Simulation summary

NaCaHCl2 (P4/nmm) by DFT-r2SCAN -> ⟨q_Bader⟩(Na) 0.87 e, ⟨q_Bader⟩(Ca) 1.56 e, ⟨q_Bader⟩(H) -0.73 e, ⟨q_Bader⟩(Cl) -0.86 e